[PBEsol on HSE06 geometries] Si, V_Si–F_i center, charge 0, spin 1/2, about Cs symmetry, nucleus: Si with 4 Si at 2.34 to 2.37 Å, 6.06 Å from the atom with the most spin, mean of 2 alike: Voronoi spin population of the atom = 0.018 electrons